Simulation summary

IrCuZn4 (Cmcm) / r2SCAN / unscreened plasma energy of free electrons: 4.67 eV / least unscreened plasma energy over polarisations: 3.78 eV / lowest plasmon: 14.82 eV / plasmonic quality −ε1/ε2 at 633 nm: 0.02 / sunlight absorbed by an opaque piece: 43 % / daylight through a 10 nm film: 24 %